{"compound": "amorphous TiO2 at an OH density of 4.1 nm⁻², with the O-Ru(C5H5)(CO)2* product of RuCpEt(CO)2 + O-H* → O-Ru(C5H5)(CO)2* + C2H6", "system": "reaction Ru(C5H5)(CO)2* + H2 → RuH(C5H5)(CO)2* + H* (with that H on an atom that held the fragment), simulation cell cross-section 1.46 nm²", "method": "r2SCAN+rVV10", "remark": "a product has no bond to the surface, and might desorb; one patch of a glass that a learned potential made; other bonds change too", "d_H-O (new bond, product state) [Å]": 0.97, "d_Ru-H (new bond, product state) [Å]": 1.60}